Computed values

## Bi4Se3S3 (space group Pmc21)
r2SCAN+rVV10 results
vacuum level difference between the two sides of the monolayer: 0.09 eV
out-of-plane distance between a layer's outermost nuclei: 6.25 angstrom
interlayer distance in the bulk crystal: 5.79 angstrom
d_min (interlayer, atom to atom): 3.39 angstrom

## Mn3BrCl7 (space group P3m1)
r2SCAN+U+rVV10 results
vacuum level difference between the two sides of the monolayer: 0.05 eV
net magnetisation M of the isolated layer: 13 μB per formula unit
out-of-plane distance between a layer's outermost nuclei: 3.28 angstrom
layer strain upon isolation from the bulk: 0.3 %
interlayer distance in the bulk crystal: 5.99 angstrom
d_min (interlayer, atom to atom): 3.60 angstrom

## AlSbSe3 (space group Cmc21)
r2SCAN+rVV10 results
vacuum level difference between the two sides of the monolayer: 0.12 eV
out-of-plane distance between a layer's outermost nuclei: 3.18 angstrom
interlayer distance in the bulk crystal: 5.48 angstrom
d_min (interlayer, atom to atom): 3.24 angstrom

## BiBrCl2 (space group Cm)
r2SCAN+rVV10 results
vacuum level difference between the two sides of the monolayer: 0.18 eV
out-of-plane distance between a layer's outermost nuclei: 3.24 angstrom
interlayer distance in the bulk crystal: 6.15 angstrom
d_min (interlayer, atom to atom): 3.72 angstrom